First-principles data

β-Ga2O3 (space group C2/m), Mo on Ga's site, tetrahedral Ga site, charge +1, 2 unpaired electrons, no free-carrier scattering, 1e20 defects/cm³
functional: HSE06 (partly with r2SCAN force constants) + T-matrix and Boltzmann transport
remark: the same calculation in r2SCAN missed its lab check on dopants that give free carriers; leaves out scattering by the defect's spin or reorientation
⟨τ$_{ph}$-def⁻¹⟩ at 1.5 THz (mass difference only): 0.065 ns⁻¹
⟨τ$_{ph}$-def⁻¹⟩ at 2 THz (mass difference only): 0.28 ns⁻¹
⟨τ$_{ph}$-def⁻¹⟩ at 3 THz (mass difference only): 2.1 ns⁻¹
⟨τ$_{ph}$-def⁻¹⟩ at 4 THz (mass difference only): 9.8 ns⁻¹
⟨τ$_{ph}$-def⁻¹⟩ at 6 THz (mass difference only): 9.4 ns⁻¹